V2Co2GaSb in I-42d, No. 122, at 300 K by r²SCAN => median free path (heat carriers) 80 nm, median speed (heat carriers) 3.1 km/s, median lifetime (heat carriers) 24 ps
Sr7Sn(BO3)6 in R-3, No. 148, at 300 K by r²SCAN => lattice thermal conductivity (a) 1.1 W/(m K), lattice thermal conductivity (b) 1.1 W/(m K), lattice thermal conductivity (c) 1.3 W/(m K)
Ta2Rh2InSb in I-42d, holes by HSE06+SOC => Seebeck coefficient at 600 K (doping 1e+18 per cm³) 615 μV/K, Seebeck coefficient at 600 K (doping 1e+19 per cm³) 418 μV/K, Seebeck coefficient at 600 K (doping 1e+20 per cm³) 234 μV/K, Seebeck coefficient at 600 K (doping 1e+21 per cm³) 103 μV/K
Zr4GaC2 in Cmcm by r²SCAN => superconducting temperature at other mu star (0.10) 0.66 K, superconducting temperature at other mu star (0.16) 0.00 K
Sm2O2(CN2) in P-3m1, holes by HSE06 => highest power factor over relaxation time (300 K) 19 ×10¹⁰ W/(m K² s), highest power factor over relaxation time (600 K) 40 ×10¹⁰ W/(m K² s), highest power factor over relaxation time (900 K) 54 ×10¹⁰ W/(m K² s)
chalcopyrite Ga2SbAs by HSE06+SOC => undoped Seebeck coefficient with scattering by density of states (600 K) -808 μV/K, undoped Seebeck coefficient with scattering by density of states (900 K) -538 μV/K
CdV2(P2O7)2 in P-1, No. 2, at 600 K by r2SCAN+U => lattice thermal conductivity within one 100 nm grain (a) 1.6 W/(m K), lattice thermal conductivity within one 100 nm grain (b) 1.6 W/(m K), lattice thermal conductivity within one 100 nm grain (c) 1.3 W/(m K)
Y2Se2S in Cmcm, No. 63 by r2SCAN+SOC (remark: The undoped crystal's own electrons and holes change the coefficient by 10 μV/K or more up to 10¹⁸ per cm³ at 900 K, and the second set's often at heavier doping and lower temperature too. Those values hang on the gap, and on giving electrons and holes the same relaxation time. r2SCAN usually makes a gap too narrow. HSE06 gives these bands a gap of 1.27 eV) => undoped Seebeck coefficient (a, 600 K) -395 μV/K, undoped Seebeck coefficient (a, 900 K) -310 μV/K, undoped Seebeck coefficient (b, 600 K) -219 μV/K, undoped Seebeck coefficient (b, 900 K) -178 μV/K, undoped Seebeck coefficient (c, 600 K) 348 μV/K, undoped Seebeck coefficient (c, 900 K) 234 μV/K